* LiNbO3-type MgSnO3: rigid-ion Morse (force field) energy measured from that of the R-3 ordering with an unlike-pair fraction of 25% -78.98 meV per atom